DFT results

Q: What does r2SCAN meta-GGA give for antimony replacing germanium or silicon at the interface of NiSi0.5Ge0.5(010) on Si0.5Ge0.5(001) (0.81×10¹⁴ per cm²) (remark: an idealized interface; this method failed its lab check)?
A: The ΔΦBn (doped − undoped) is -0.09 eV.

Q: What does r2SCAN meta-GGA give for substitutional Sb on the Ge site at the PtGe2(100)/Ge(001) interface (1.55×10¹⁴ per cm²) (remark: the Fermi level reaches a band edge; a lone dopant may differ; an idealized interface; this method failed its lab check)?
A: The ΔΦBn (doped − undoped) is -0.10 eV.

Q: What does HSE06 hybrid DFT give for interstitial chlorine segregated at the Er3Si5(0001)/Si(111) interface (1.3×10¹⁴ per cm²) (remark: another sort of site lies lower; a coarse k-mesh; a lone dopant may differ; an idealized interface; the same calculation in r2SCAN failed its lab check)?
A: The ΔΦBn (doped − undoped) is 0.04 eV.

Q: What does r2SCAN meta-GGA give for B in place of Si at the interface of TiSi(001) on Si(111) (1.95×10¹⁴ per cm²) (remark: another sort of site lies lower; a lone dopant may differ; an idealized interface; this method failed its lab check)?
A: The ΔΦBn (doped − undoped) is 0.41 eV.

Task: estimate the HSE06 hybrid DFT result for platinum contact on GaAs, Pt(001)/GaAs(001), with zinc on the gallium site at the interface (1.56×10¹⁴ per cm²) (remark: a coarse k-mesh; an idealized interface; the same calculation in r2SCAN failed its lab check on Si and Ge).
Answer: ΔΦBn (doped − undoped) 0.37 eV

Q: What does r2SCAN meta-GGA give for substitutional Al on the Si site at the Sc3Si5(11-20)/Si(001) interface (0.56×10¹⁴ per cm²) (remark: a nearly equal site gives another shift; an idealized interface; this method failed its lab check)?
A: The ΔΦBn (doped − undoped) is 0.07 eV.

Task: estimate the r2SCAN meta-GGA result for N in place of C at the interface of Ti3SiC2(0001) on 4H-SiC(0001) (0.76×10¹⁴ per cm²) (remark: an idealized interface; this method failed its lab check on Si and Ge).
Answer: ΔΦBn (doped − undoped) -0.05 eV

Q: What does r2SCAN meta-GGA give for As in place of Si at the interface of CoSi2(111) on Si(111), type B (0.65×10¹⁴ per cm²) (remark: an idealized interface; this method failed its lab check)?
A: The ΔΦBn (doped − undoped) is -0.11 eV.

Q: What does r2SCAN meta-GGA give for substitutional P on the Ge site at the TiGe2(010)/Ge(001) interface (1.24×10¹⁴ per cm²) (remark: the Fermi level reaches a band edge; an idealized interface; this method failed its lab check)?
A: The ΔΦBn (doped − undoped) is -0.01 eV.

Task: estimate the r2SCAN meta-GGA result for La impurity at the Co site of the CoSi2(001)/Si0.5Ge0.5(001) heterointerface (1.62×10¹⁴ per cm²) (remark: another sort of site lies lower; a lone dopant may differ; an idealized interface; this method failed its lab check).
Answer: ΔΦBn (doped − undoped) -0.07 eV

Q: What does HSE06 hybrid DFT give for Be in place of Ga at the interface of Pd(001) on GaAs(001) (1.56×10¹⁴ per cm²) (remark: a nearly equal site gives another shift; a coarse k-mesh; a lone dopant may differ; an idealized interface; the same calculation in r2SCAN failed its lab check on Si and Ge)?
A: The ΔΦBn (doped − undoped) is 0.01 eV.

Q: What does HSE06 hybrid DFT give for B in place of Ge at the interface of NiGe(010) on Ge(001) (1.55×10¹⁴ per cm²) (remark: a coarse k-mesh; an idealized interface; the same calculation in r2SCAN failed its lab check)?
A: The ΔΦBn (doped − undoped) is 0.05 eV.

Q: What does r2SCAN meta-GGA give for C-doped CoSi2/Si(001) interface, 7-fold model (C on Si site) (0.84×10¹⁴ per cm²) (remark: another sort of site lies lower; an idealized interface; this method failed its lab check)?
A: The ΔΦBn (doped − undoped) is 0.01 eV.

Task: estimate the r2SCAN meta-GGA result for fluorine in an interstitial site at the 4H-SiC(0001)/TiN(111) interface (0.76×10¹⁴ per cm²) (remark: an idealized interface; this method failed its lab check on Si and Ge).
Answer: ΔΦBn (doped − undoped) 0.12 eV

Task: estimate the r2SCAN meta-GGA result for interstitial H at the CoSi2(001)/Si(001) interface with half a monolayer of Co (0.84×10¹⁴ per cm²) (remark: an idealized interface; this method failed its lab check).
Answer: ΔΦBn (doped − undoped) -0.03 eV

Task: estimate the HSE06 hybrid DFT result for Y in place of Ti at the interface of C54-TiSi2(010) on Si(001) (1.35×10¹⁴ per cm²) (remark: an idealized interface; the same calculation in r2SCAN failed its lab check).
Answer: ΔΦBn (doped − undoped) -0.03 eV